First-principles data

As DB [one Al, one Ga, one In back-bonded] near the Al2O3/As-terminated In0.5Ga0.5As(001) interface, 1.0 Å into the In0.5Ga0.5As from interface 2, the lower As-terminated (001) face of In0.5Ga0.5As against Al2O3, total charge +1, reaction: As-H → bare As + H in a nearby bond; HSE06 (remark: one path at one site in one model; the bonds that change differ from those named; an end point may not be fully relaxed; more than one step, with one saddle converged; not checked against measurements); energy of the transition state relative to the neutral passivated site alone and a hole at the valence edge of In0.5Ga0.5As 1.44 eV